Simulation summary

Q: What does HSE03 give for CaLaRu4Ge4 (P4/mmm, #123) (same cell size and shape as CaLaCo4Ge4)?
A: The DOS within ~0.2 eV of EF is 0.552 states/eV per atom.

Q: What does LDA give for WTiS2Se2 (P3m1, #156)?
A: The DOS within ~0.2 eV of EF is 0.269 states/eV per atom.

Q: What does PBEsol+SOC give for TiInCl6 (R-3, #148)?
A: The DOS within ~0.2 eV of EF is 0.343 states/eV per atom.

Q: What does TASK give for Co2PtNi3 (P3m1, #156) (biaxially strained by -3.6% in the (0001) plane, cell otherwise fixed)?
A: The DOS within ~0.2 eV of EF is 0.952 states/eV per atom, the degree of spin polarisation around EF is -75.00 % and the highest spin moment of any atom is 1.949 Bohr magnetons.

Q: What does vdW-DF-cx give for IrNiCu2 (C2/m, #12) (biaxially strained by +2% in the (100) plane, cell otherwise fixed)?
A: The DOS within ~0.2 eV of EF is 1.100 states/eV per atom and the ⟨vF⟩ is 2.605 10⁵ m/s.

Q: What does LDA give for Ag7Cu2 (I4/mmm, #139)?
A: The DOS within ~0.2 eV of EF is 0.266 states/eV per atom.

Task: estimate the PBEsol result for Pt5Sn2 (P4/mmm, #123) (uniaxial strain ε = -1% along [110]).
Answer: DOS within ~0.2 eV of EF 0.199 states/eV per atom, total energy per atom referenced to zero strain 1.239 meV per atom and σ_uniaxial (tensile > 0) -2.259 GPa

Q: What does r2SCAN give for IrNi5 (C2/m, #12) (uniaxial strain ε = -0.8% along [001])?
A: The DOS within ~0.2 eV of EF is 1.129 states/eV per atom, the degree of spin polarisation around EF is -66.21 % and the highest spin moment of any atom is 0.865 Bohr magnetons.

Task: estimate the MS-PBEl result for V2CoIn (Immm, #71).
Answer: DOS within ~0.2 eV of EF 1.029 states/eV per atom and ⟨vF⟩ 2.312 10⁵ m/s

Q: What does BLYP give for V3Zn2 (I4/mmm, #139) (uniaxial strain ε = +1.5% along [110])?
A: The DOS within ~0.2 eV of EF is 0.813 states/eV per atom.

Task: estimate the HSE06 result for BaIrPtSe6 (P312, #149).
Answer: DOS within ~0.2 eV of EF 0.535 states/eV per atom

Q: What does PBEsol give for Ru9Ni (P-6m2) (-2.4% biaxial strain in the (0001) plane)?
A: The DOS within ~0.2 eV of EF is 0.867 states/eV per atom, the total energy per atom referenced to zero strain is 36.94 meV per atom and the mean in-plane stress σ∥ (positive = tensile) is -19.44 GPa.

Task: estimate the WC result for Fe2CoPd (I4/mmm, #139).
Answer: DOS within ~0.2 eV of EF 0.932 states/eV per atom, ⟨vF⟩ 3.245 10⁵ m/s, degree of spin polarisation around EF -58.24 % and highest spin moment of any atom 2.698 Bohr magnetons

Q: What does HSE06 give for HfPdPtAl (F-43m, #216)?
A: The DOS within ~0.2 eV of EF is 0.420 states/eV per atom and the ⟨vF⟩ is 6.074 10⁵ m/s.

Q: What does SOGGA give for Mn3Co4Ge (P4/mmm, #123)?
A: The DOS within ~0.2 eV of EF is 0.610 states/eV per atom, the degree of spin polarisation around EF is 90.28 % and the highest spin moment of any atom is 2.876 Bohr magnetons.

Q: What does PBEsol give for Ta5MoSi2 (P-4m2, #115)?
A: The DOS within ~0.2 eV of EF is 0.864 states/eV per atom.